First-principles data

When Zr2NiZnGe2 in Immm is calculated with GGA-PBEsol, the formation energy per atom is -0.73 eV/atom. When B-site C in AlB2-type yttrium diboride (12.5% C doping) is calculated with GGA-PBE, the DOS near EF (about ±0.4 eV) is 0.285 states/eV per atom. We ran GGA-PBEsol on InGa5P5As in P3m1 (remark: doubtful: it includes the strain energy of another functional's geometry) and found that its formation energy per atom is -0.33 eV/atom. When Ni-site Ag in TiCoNiSi6 in Cm (site fraction 1/4) is calculated with r2SCAN meta-GGA (remark: doubtful: it includes the strain energy of another functional's geometry), the substitutional energy is 3.30 eV. When a 2D slab of ordered Bi2S1.5Te1.5 in C2/m (1L) is calculated with DFT-LDA, the electron affinity χ is 5.04 eV. When the (001) face of ZrAs2 (zirconium diarsenide) in Pnma (13.5 Å thin film) is calculated with GGA-PBE, the workfunction is 4.17 eV. We ran PET-OMat-S (machine-learned potential) on the (010) face of oP10-iron tetraboride (10.5 Å thin film) and found that its surface energy per unit area is 3.78 J m-2. When ordered W0.5Mo0.5Te2 in C2/m is calculated with GGA-PBE, the calculated Eg (direct) is 0.906 eV. When neutral P on the Zn site in ZnGeP2 (zinc germanium diphosphide) in P-4m2 (32-atom host supercell, chemical potentials taken from the elemental phases) is calculated with DFT-LDA (remark: doubtful: it includes the strain energy of another functional's geometry), the E_form is 2.77 eV. We ran GGA-PBE on MoReS2Te2 in Imm2 and found that its DOS near EF (about ±0.4 eV) is 0.393 states/eV per atom. When the neutral O vacancy (site 6 of 6) in ordered Hf0.75Zr0.25O2 in Pmm2 (24-atom supercell) is calculated with PBE0@PBE, the calculated largest Eg near the Fermi energy is 3.328 eV and the calculated HOMO-LUMO gap is 2.883 eV. When the (11-20) face of ordered Mg0.25Zn0.75O in R3m (6.4 Å thin film) is calculated with r2SCAN meta-GGA, the electron affinity χ is 3.74 eV. When the neutral S self-interstitial in Ga8Te2Se5S in Pm (32-atom host supercell, chemical potentials taken from the elemental phases) is calculated with PET-MAD-S 1.6+D3(BJ) (machine-learned potential), the E_form is 1.27 eV. We ran GGA-PBE on the (001) face of NbCrP in Pnma (3.7 Å thin film) and found that its DOS near EF (about ±0.2 eV) is 0.960 states/eV per atom and its largest atomic spin magnetic moment is 0.364 Bohr magnetons. We ran WC on the (11-20) face of CuPt-ordered Al0.5Ga0.5As in R3m (6.1 Å thin film) and found that its ionization energy is 5.18 eV. When the (101) face of CuAl2-type Zr2Fe (10.4 Å thin film) is calculated with r2SCAN meta-GGA, the avg. NN distance rNN is 2.556 Å, the film thickness (nucleus to nucleus) is 8.927 Å and the shortest nearest-neighbor distance is 2.495 Å.